{"compound": "VB", "space_group": "Pnma", "method": "RPA@r²SCAN", "formation energy [eV atom⁻¹]": -0.84, "measured": "VB (Cmcm): formation enthalpy -138.49 kJ/mol (298 K)"}
{"compound": "calcium tin sulfide (CaSn₂S₃)", "space_group": "P3̄m1", "method": "RPA@r²SCAN", "formation energy [eV atom⁻¹]": -1.12}
{"compound": "Sr2BiBr", "space_group": "R-3m", "method": "PBEsol+D3", "formation energy [eV atom⁻¹]": -1.60}
{"compound": "intermetallic ScRuGa", "space_group": "Imma", "method": "DFT-r2SCAN", "formation energy [eV atom⁻¹]": -0.64}